Computed values

| compound | system | functional | remark | result |
|---|---|---|---|---|
| clean Si(001)-2x1 with its in-plane lattice constant changed by +3.0% | reaction AsH3(g) → AsH2* + H* (dissociative adsorption) at the two atoms of one dimer (bare Si and bare Si), surface supercell of 2.51 nm² | transition-state theory on rev-vdW-DF2//r2SCAN+rVV10 | r2SCAN+rVV10 missed its lab check on barriers | common logarithm of the rate constant in s⁻¹ for the adsorbed reactant to cross the barrier at 800 °C 10.6; common logarithm of the rate constant in s⁻¹ for the adsorbed reactant to cross the barrier at 1000 °C 11.0 |
| hydroxylated anatase-phase TiO2 (001), terminal OH site density 4.7 per nm² | reaction OH* + aniline → NHPh* + H2O (surface group's replacement), surface supercell of 1.28 nm² | transition-state theory on r2SCAN+rVV10 | not checked against measurements; the barrier may be largely the molecule's release from another site; the products lie above the transition state | common logarithm of the rate constant in s⁻¹ for the adsorbed reactant to cross the barrier at 100 °C -0.8; common logarithm of the rate constant in s⁻¹ for the adsorbed reactant to cross the barrier at 200 °C 2.1; common logarithm of the rate constant in s⁻¹ for the adsorbed reactant to cross the barrier at 300 °C 4.0; common logarithm of the rate constant in s⁻¹ for the adsorbed reactant to cross the barrier at 400 °C 5.3 |
| otherwise hydrogen-terminated InN(0001) 2×2 surface with nitrogen adatoms | reaction NH2* + H* → NH3(g) (recombinative desorption) at an adatom and the nearest rest atom (N-H and In-NH2), surface supercell of 1.30 nm² | transition-state theory on r2SCAN+rVV10 | this method missed its lab check on barriers; the products lie above the transition state | log10[k(400 °C)/s⁻¹] -0.5; log10[k(550 °C)/s⁻¹] 1.9; log10[k(700 °C)/s⁻¹] 3.7 |
| otherwise bare GaN(10-10) | reaction H* + H* → H2(g) (recombinative desorption) at two bonded surface atoms (Ga-H and N-H), surface supercell of 1.32 nm² | transition-state theory on RPBE//r2SCAN+rVV10 | r2SCAN+rVV10 missed its lab check on barriers | log10[k(700 °C)/s⁻¹] 1.6; log10[k(900 °C)/s⁻¹] 3.6; log10[k(1100 °C)/s⁻¹] 5.1 |
| otherwise clean Si(001)-2×1, with one Sb atom as the first atom's partner in its dimer | reaction H* + H* → H2(g) (recombinative desorption) at neighbouring atoms of two dimers in one row (Si-H and Si-H), 2.36 nm² cell | transition-state theory on RPBE//r2SCAN+rVV10 | r2SCAN+rVV10 missed its lab check on barriers; a bare dimer is flat rather than buckled in some state | log10[k(400 °C)/s⁻¹] -1.2; log10[k(600 °C)/s⁻¹] 2.3; log10[k(800 °C)/s⁻¹] 4.5; log10[k(1000 °C)/s⁻¹] 6.1 |
| wurtzite ZnO(0001) with a bridging hydroxyl coverage of 5.6 OH/nm² | reaction O-H* + Sn(iPr)(NMe2)3 → O-Sn(iPr)(NMe2)2* + HNMe2 (first ligand exchange), surface supercell of 1.08 nm² | transition-state theory on HSE06-D3(BJ)//r2SCAN+rVV10 | r2SCAN+rVV10 missed its lab check on barriers; the polar slab has an unscreened field; the products lie above the transition state | common logarithm of the rate constant in s⁻¹ for the adsorbed reactant to cross the barrier at 100 °C 11.8; common logarithm of the rate constant in s⁻¹ for the adsorbed reactant to cross the barrier at 200 °C 12.0 |
| otherwise clean Si0.25Ge0.75(001)-(2×1) coherently strained to Si (−3.0% strain) | reaction Cl* + H* → HCl(g) (recombinative desorption) at neighbouring atoms of two dimers in one row (Si-Cl and Si-H), surface supercell of 2.36 nm² | transition-state theory on RPBE//r2SCAN+rVV10 | r2SCAN+rVV10 missed its lab check on barriers; a state with two lone dangling bonds may have a lower, spin-polarized form; one random arrangement of the alloy; the products lie above the transition state; the saddle may be that of another motion | log10[k(300 °C)/s⁻¹] -3.7; log10[k(400 °C)/s⁻¹] -1.0; log10[k(500 °C)/s⁻¹] 1.0 |
| clean Mo(110) | reaction ZnEt* → Zn* + Et* (further dissociation; following ZnEt2 → ZnEt* + Et*; the grafted Zn is bonded to three Mo of the surface), surface supercell of 1.12 nm² | transition-state theory on rev-vdW-DF2//r2SCAN+rVV10 | not checked against measurements | log10[k(100 °C)/s⁻¹] 8.9; log10[k(200 °C)/s⁻¹] 9.6; log10[k(300 °C)/s⁻¹] 10.0; log10[k(400 °C)/s⁻¹] 10.4 |
| Ge(100)-(2×1) with one SH and one H per dimer, all SH on the same side of the dimer row | reaction S-H* + MoO2Cl2 → S-MoO2Cl* + HCl (first ligand exchange), surface supercell of 1.28 nm² | transition-state theory on rev-vdW-DF2//r2SCAN+rVV10 | r2SCAN+rVV10 missed its lab check on barriers | common logarithm of the rate constant in s⁻¹ for the adsorbed reactant to cross the barrier at 300 °C 7.4; common logarithm of the rate constant in s⁻¹ for the adsorbed reactant to cross the barrier at 400 °C 8.1 |
| InP(001)-2×2:H | reaction Mg(C5H5)2(g) + H* → MgC5H5* + C5H6(g) (exchange with a surface group; the molecule's C atom bonds to the surface group's H atom, and the rest of the molecule stays on the surface) at a surface P atom, one H per dimer, 1.39 nm² cell | transition-state theory on HSE06-D3(BJ)//r2SCAN+rVV10 | not checked against measurements; the products lie above the transition state | common logarithm of the rate constant in s⁻¹ for the adsorbed reactant to cross the barrier at 400 °C 7.7; common logarithm of the rate constant in s⁻¹ for the adsorbed reactant to cross the barrier at 550 °C 8.6; common logarithm of the rate constant in s⁻¹ for the adsorbed reactant to cross the barrier at 700 °C 9.2 |
| α-cristobalite SiO2(101) with 4.9 single silanols per nm² | reaction O-SiH2I* + H2O + H2O → O-SiH2(OH)* + HI + H2O (co-reactant's ligand exchange; following O-H* + SiH2I2 → O-SiH2I* + HI; the grafted Si is bonded to one O of the surface), 1.63 nm² cell | transition-state theory on rev-vdW-DF2//r2SCAN+rVV10 | r2SCAN+rVV10 missed its lab check on barriers; a higher saddle may lie on the way; the products lie above the transition state | decadic logarithm of the kinetic constant in 1/s for an intermediate crossing the barrier at 100 °C 6.8; decadic logarithm of the kinetic constant in 1/s for an intermediate crossing the barrier at 200 °C 8.3; decadic logarithm of the kinetic constant in 1/s for an intermediate crossing the barrier at 300 °C 9.3; decadic logarithm of the kinetic constant in 1/s for an intermediate crossing the barrier at 400 °C 10.1 |
| clean Si0.75Ge0.25(001)-(2×1) strained to Si (−1.0%) | reaction B (adatom) + Si (top layer) → B (top layer) + Si (adatom) (an adatom's exchange into the top layer), surface supercell of 2.36 nm² | transition-state theory on RPBE//r2SCAN+rVV10 | not checked against measurements; one random arrangement of the alloy | log10[k(400 °C)/s⁻¹] 6.8; log10[k(600 °C)/s⁻¹] 8.3; log10[k(800 °C)/s⁻¹] 9.2; log10[k(1000 °C)/s⁻¹] 9.8 |